First-principles data

Task: estimate the PBEsol ΔSCF on r2SCAN+rVV10 geometries result for a C atom (bonded to 3 H and Si; C-Si 1.86 Å; one of 2 alike) of intact adsorbed SiMe3(NMe2) on dehydrated a-SiO2 (strained, exposed Si sites, 1.4 free OH nm⁻²) (at a coverage of 0.69/nm²) (remark: not checked against measurements; one small patch, and a learned potential made the glass; the surface is metastable, as it has a lower form).
Answer: core-level C 1s binding-energy shift (relative to C bonded to 3 H and Si in gaseous SiMe3(NMe2)) 0.76 eV